{"formula": "perovskite GdScO3", "case": "(110) film at +2% biaxial strain, space group Pnma, pseudocubic axes a ≤ b", "xc": "PBEsol on r2SCAN+rVV10 geometries", "remark": "not checked against measurements", "mean Born effective charge of O along a [e]": -2.71, "mean Born effective charge of O along b [e]": -2.71, "mean Born effective charge of O along c [e]": -2.47}
{"formula": "diffusion of O along the Mo(110)–Ru(0001) coincidence boundary", "case": "15:16 coincidence cell, rotation angle 24.7°, Ru strained by 3% and 0.9%", "xc": "PBEsol", "remark": "the same calculation in r2SCAN missed its lab check; an idealized interface; the path in the bulk is nearly flat, and its top is unsure", "activation energy in the easiest direction minus the bulk's [eV]": 0.80, "activation energy in the easiest direction minus the bulk's, plus the segregation energy [eV]": -0.23}
{"formula": "the reaction Rh(CH2CHCH2)(CO)2* → Rh(CH2CHCH)(CO)2* + H* on Rh(211) precovered with 11.2 H per nm²", "case": "1.07 nm² cell", "xc": "rev-vdW-DF2", "remark": "the layer rearranges into a higher form than its reference, and a lower one may exist", "C-H distance in the transition state (breaking bond) [Å]": 1.77, "magnitude of the transition state's imaginary frequency (rigid slab) [cm-1]": 513, "net Bader charge on the adsorbate in the transition state [e]": -0.24, "zero-point correction to the forward barrier [eV]": -0.12}
{"formula": "bromine-assisted abstraction NH3* + Br* → NH2* + HBr* on Mo(321) precovered with 6.3 Br per nm²", "case": "1.11 nm² of surface per periodic cell", "xc": "RPBE//rev-vdW-DF2", "remark": "it binds differently on the clean surface; the clean surface's value is doubtful", "energy of the transition state less that on the clean surface, both relative to the gas [eV]": 1.69}
{"formula": "a-InGaZnO (In:Ga:Zn = 10:1:1)", "case": "O atom (bonded to 4 In; 3.61 Å from the defect) at interstitial H (charge -1; as a hydroxyl; nearest metals Ga at 2.5 Å, In at 2.7 Å, In at 2.9 Å, In at 2.9 Å and In at 2.9 Å)", "xc": "r2SCAN", "remark": "not checked against measurements; a learned potential made the glass; metals trap two of the electrons, and in HSE06 such forms are almost never as stable as charge +1; without the cell's charged background, about 0.2 eV higher per unit of positive charge; with the core hole its sign may differ", "initial-state O 1s binding-energy shift (relative to its element's mean in the defect-free film) [eV]": -0.06, "initial-state O 1s binding-energy shift (relative to the same atom without the defect) [eV]": -0.01}
{"formula": "Ge(100)-(2×1) with the dangling bond of every dimer atom saturated by one H", "case": "adsorbed product of the step Ge-H* + Sn(NMe2)4 → Ge-Sn(NMe2)3* + HNMe2, 0.78 nm⁻² coverage", "xc": "r2SCAN on r2SCAN+rVV10 geometries", "remark": "the product may have lower forms", "shift of the vacuum level by the adsorbate (relative to the adsorbate-free surface) [eV]": -0.08}
{"formula": "polar orthorhombic (Pca21) ZrO2 with La on 6.25% of the cation sites and compensating vacancies on 1.56% of the O sites", "case": "clamped to the polar phase's (001) plane at -1% biaxial strain, in its own lowest orientation, one quasi-random Zr30La2O63 cell", "xc": "r2SCAN+rVV10", "mean Bader charge of La [e]": 2.13, "mean Bader charge of Zr [e]": 2.68, "mean Bader charge of O [e]": -1.34}
{"formula": "reaction Co(tmeda)Cl2* → CoCl2* + tmeda* on Si-terminated CoSi2(111) precovered with 6.1 I per nm²", "case": "1.49 nm² cell, tmeda: tetramethylethylenediamine", "xc": "optB88-vdW//rev-vdW-DF2", "remark": "the same calculation in rev-vdW-DF2 missed its lab check on clean surfaces' barriers; the layer rearranges into a higher form than its reference, and a lower one may exist; the search may have missed a lower arrangement of the layer; getting through the layer probably has a higher barrier; it binds differently on the clean surface", "energy of the transition state less that on the clean surface, both relative to the gas [eV]": 1.75}